r²SCAN+rVV10+SOC predicts that a neutral Vac$_{\mathrm{Mg}}$ center in MgPd$_{2}$Ag (P4/mmm, #123) (32-atom cell, μ$_{i}$ = μ$_{i}$(pure element)) has an E$_{f}$ of 3.13 eV.
HSE predicts that Al3 As3 Ga1 In1 Sb2 (C222) has a mass density of 4.613 g/cm^3, a ⟨d$_{NN}$⟩ of 2.549 angstrom, a cell parameter a of 5.956 angstrom, a unit-cell parameter b of 29.74 angstrom, a lattice constant c of 5.965 angstrom and an average distance between Ga and its 4 nearest neighbours of 2.489 angstrom.
r²SCAN predicts that Nb2CuC (P63/mmc) has a calculated band gap of 0.00 eV.
SCAN gives Ag substituting for Ti in TiMoMn4 (F-43m) (1 in 4) (remark: doubtful: it includes the strain energy of another functional's geometry) a ΔE$_{sub}$ of 1.94 eV.
GAM gives a neutral Y-on-Ag antisite in Y3Ag3SnSe8 (R-3m) (30-atom cell, from the pure elements) (remark: doubtful: it includes the strain energy of another functional's geometry) an E$_{f}$ of -3.18 eV.
GGA-PBEsol gives La$_{2}$Sb$_{4}$O$_{8}$BrCl (I4/mmm, #139) an alloy formation enthalpy from the P4/mmm parent compounds LaSb$_{2}$O$_{4}$Cl and LaSb$_{2}$O$_{4}$Br of 1.491 meV/atom.
LDA predicts that an Al$_{\mathrm{Ni}}$ center in Mg$_{2}$Ni$_{3}$B (R$\bar{3}$m, #166) (1-in-12 replacement) has a DOS within ~0.4 eV of E$_{F}$ of 0.415 states/eV per atom.
vdW-DF3-opt2 gives a Zn$_{\mathrm{Mg}}$ center in Mg$_{2}$NiCu$_{3}$ (R$\bar{3}$m, #166) (1-in-8 replacement) (remark: doubtful: it includes the strain energy of another functional's geometry) a ΔE$_{sub}$ of 0.43 eV.
TPSS gives alpha-cesium perrhenate(001) (I4$_{1}$/amd, #141) (14.7 Å thick) an IP of 7.38 eV.
HSE gives Ti$_{4}$C$_{3}$O (R$\bar{3}$m, #166) a calculated band gap of 0.00 eV.
HSE predicts that Zr substituting for Ti in Ti2WAl (Fm-3m) (1 in 16) has a ΔE$_{sub}$ of 0.49 eV.
GGA-PBEsol gives a Cd$_{\mathrm{Ag}}$ center in Pd$_{5}$AgP (P4/mmm, #123) (1-in-4 replacement) a DOS within ~0.4 eV of E$_{F}$ of 0.530 states/eV per atom.
r²SCAN+D3(BJ)-ATM predicts that Bi substituting for Te (site 1 of 3) in a sheet of Pt4S2Se3Te3 (1 in 6) has a ΔE$_{sub}$ of 0.24 eV.
HSE gives CaTiN$_{2}$(100) (Pmmn, #59) (5.4 Å thick) an electron affinity χ of 1.60 eV.
DD-r²SCANH predicts that a Mn$_{\mathrm{Os}}$ center in α-osmium tetraphosphide (P2$_{1}$/c, #14) (1-in-6 replacement) has a calculated width of the largest electronic gap close to E$_{F}$ of 0.844 eV, a calculated energy gap between occupied and unoccupied states of 0.844 eV, a cell spin magnetic moment of 1 μ_B and a highest spin magnetic moment among all atomic sites of 1.156 μ_B. Experimentally, undoped OsP4 (r, CdP4 type, P21/c) has a band gap of 0.4 eV (powder, 300 to 500 K, thermal gap, twice the resistivity activation energy, resistivity vs temperature).
r²SCAN+SOC predicts that the (11-20) surface of MgPb2S3 (P-3m1) (12.0 Å film) (remark: doubtful: it includes the strain energy of another functional's geometry) has a surface formation energy of 0.32 J m-2.